compound  symmetry  system  functional  remark  result
(101) surface of α-cristobalite SiO2 with 4.9 Q³ silanols/nm²  -  band of the Si-O stretch of OH bonded to Si (mixed with the bend of OH bonded to Si; motion of the slab's own bonds; the lower in wavenumber of 2 such; one mode per cell) at the reacting site after the step O-H* + Hf(MeCp)2Me(OMe) → O-Hf(MeCp)2Me* + MeOH, 1.6 nm² cell  GGA-PBEsol  the product may have lower forms  mean internuclear distance r of the bonds taking part in the stretch 1.632 Å
ZnGaInO4  P2/m, #10  W_In-v_Ga, Ga and Zn ordered in rows, charge -1, spin 1/2, on the In site with 6 O at a mean 2.19 Å, about C1 symmetry, nucleus: Ga with 5 O at 1.85 to 2.15 Å, 3.67 Å from the atom with the most spin  DD-PBE0 on HSE06 geometries  sensitive to the k-mesh  ⁶⁹Ga nuclear quadrupole coupling eQV_zz/h 18.2 MHz; ∫(ρ↑ − ρ↓) dV over the atom's Voronoi cell 0.002 electrons
oxygen-deficient tetragonal Hf0.5Zr0.5O2 (P42/nmc), 1.56% of O sites vacant with no charge compensation  -  clamped to the polar phase's (111) plane at +2% biaxial strain, in its own lowest orientation, one quasi-random Hf16Zr16O63 cell  GGA-PBEsol  the same calculation in r2SCAN+rVV10 missed its lab check; the tetragonal cell is distorted, and is tetragonal only on average  energy relative to the polar o-phase (Pca2_1) film 28.2 meV per formula unit
VSi2  P6222  O trapped at a vacancy of Si, O next to 1 Si and 2 V, including the vacancy's formation, O taken from H2O with release of H2, removed Si referred to the pure element  r²SCAN  not checked against measurements  E_sol (no ZPE) 2.89 eV; zero-point-corrected energy of solution ΔE_sol 2.67 eV
extra Rh atom in organosilicate glass (SiCOH) whose bridges are one-quarter CH2  -  mean over cells' lowest sites  DD-PBE0 on r2SCAN geometries  not checked against measurements; the glass is a bond-switching model  E(0/-) - E_VBM 5.80 eV
tetragonal SrTiO3  I4/mcm  Tc on Ti's site, charge 0, spin 3/2, about C1 symmetry, nucleus: Ti with 6 O at 1.88 to 2.05 Å, 3.9 Å from the atom with the most spin, mean of 3 alike  HSE  hardly checked against measurements for such a metal; some of the distortion may be the host's own  principal value of A(⁴⁷Ti) with the smallest magnitude 0.74 MHz; intermediate-magnitude principal value of the ⁴⁷Ti hyperfine tensor 0.91 MHz; principal value of A(⁴⁷Ti) with the largest magnitude 0.93 MHz; core-polarization (CP) term of the ⁴⁷Ti contact hyperfine interaction 0.33 MHz
P substituting for Ni at the coincidence interface of NiAl(110) with two sheets of graphene  -  most stable site, one solute atom per 1.04 nm², matched at 9:20 surface cells, rotated by 30°, graphene strained by 0.8% and -1.2%  r2SCAN+rVV10  an idealized interface, with no sites tried inside the graphene  closest P-Ni separation at the solute atom 2.34 Å; closest P-Al separation at the solute atom 2.40 Å; closest P-C separation at the solute atom 3.20 Å; Bader charge of the P solute -1.66 e; V_Vor(P solute) 17.9 Å³
amorphous Ga-Zn oxide (Ga:Zn = 1:1)  -  Ga atom (bonded to 4 O; 2.06 Å from the defect) at an O vacancy (charge +2; the missing O was bonded to 2 Ga and 1 Zn; nearest metals Zn at 1.5 Å, Ga at 2.1 Å, Ga at 2.9 Å, Zn at 3.1 Å and Ga at 3.3 Å)  r²SCAN  not checked against measurements; a learned potential made the glass; includes a lasting rearrangement of the glass; without the cell's charged background, about 0.2 eV higher per unit of positive charge; with the core hole its sign may differ  initial-state ΔBE(Ga 1s) vs. the Ga mean in the defect-free film 0.04 eV; change in the atom's initial-state Ga 1s binding energy on introducing the defect 0.07 eV
additional S atom in a-W2N  -  mean over cells  r²SCAN  not checked against measurements; the glass itself settled at a saddle, which makes this unsure; a cell of the glass isn't fully settled; the settled glass's own saddles weren't calculated, which makes the barrier unsure; an unconverged hop may be higher; leaves out a cell with no converged saddle; a learned potential made the glass  zero-point correction to the activation energy of permeation (from triplet S2 gas) 0.03 eV
bixbyite Y2O3  -  Ni_Y, on the Y site with 6 O neighbours at a mean 2.28 Å, net spin 1 μB at charge 0 and 2 μB at charge -1  HSE  such energies were too low in their lab check  vertical emission energy for recombination of a conduction band electron with the defect in charge state 0 2.87 eV
a single W adatom on two layers of pseudomorphic Rh on Ir(111)  -  -  RPBE  not checked against measurements; the added element's arrangement is assumed  minimum activation energy for surface diffusion by hopping 0.499 eV
adsorbate-free Cu (111) facet  -  C atom (bonded to 3 H and C; one of 2 alike) of intact adsorbed Et2S, coverage 1.14 per nm²  r2SCAN+rVV10  -  C-H bond distance 1.09 Å; d(C–C) 1.51 Å; height above the topmost non-hydrogen atom of the adsorbate-free surface 3.6 Å